At the HSE06 level, rhombohedral Ti$_{2}$Fe$_{3}$As$_{2}$ (space group R3m) shows a theoretical energy gap of 1.7 eV.

According to HSE06, Ca5MgCl12 (space group C2/m) has a theoretical energy gap of 6.7 eV.

At the HSE06 level, triclinic SeF (space group P1) shows a theoretical energy gap of 2.3 eV.

According to HSE06, monoclinic KAgScCl$_{6}$ (space group C2) has a theoretical energy gap of 1.5 eV.